DFT results

Crystal & Space group & System & Functional & Remark & Result \\
\hline
Ta5N6 & P63/mcm & Cu on Ta's site, the lowest of the inequivalent sites & RPBE on r2SCAN geometries & not checked against measurements & solution energy (against bulk Cu and bulk Ta) 1.73 eV \\
amorphous indium gallium zinc oxide with an atomic ratio of In:Ga:Zn = 3:2:1 & - & O atom (bonded to 2 In and 1 Ga; 3.34 Å from the defect) at interstitial H (charge -1; as a hydroxyl; nearest metals Zn at 2.3 Å, Ga at 2.5 Å, In at 2.7 Å, In at 2.7 Å and In at 2.7 Å) & LAK on r2SCAN geometries & such values missed their lab check; a learned potential made the glass; it may ionize in a larger cell; metals trap two of the electrons, and in HSE06 such forms are almost never as stable as charge +1; includes a lasting rearrangement of the glass & quadrupole coupling C_Q of ¹⁷O 4.99 MHz \\
the reaction Ti(cyclo[CCHCHCHCH])(Cp)* → Ti(Cp)* + cyclo[CCHCHCHCH]* on Al-terminated Al3Ti(110) & - & - & r2SCAN+rVV10//rev-vdW-DF2 & this method puts whole depositions too far uphill & reaction energy (each species adsorbed separately) 0.26 eV \\
otherwise hydrogen-saturated 2×1 silicon (001) surface & - & band of the rock of SiH2 bonded to Cl and Ge (one mode per cell) at the reacting site after the step SiH2Cl2(g) → SiH2Cl* + Cl* (at the two atoms of one dimer (bare Si and bare Ge)), 2.4 nm² cell & rev-vdW-DF2 & the product may have lower forms & harmonic wavenumber 458 cm-1 \\